GGA-PBEsol gives L11 AgPt an intrinsic resistivity at 300 K of 4 μΩ cm.
r²SCAN predicts that orthorhombic CuCrB in Cmcm has a ρ of 7.24 g cm⁻³, an energy relative to competing phases of 132 meV per atom, an E<sub>coh</sub> per atom of 4.67 eV per atom and a DOS at the Fermi level of 0.30 per eV per atom.
r²SCAN gives TiSiS4 in C2/m a high-frequency dielectric constant of 7.83.
r²SCAN predicts that hexagonal Zr<sub>4</sub>BSe<sub>3</sub> in P6<sub>3</sub>/mmc has a net spin moment of 0.0 Bohr magnetons per atom.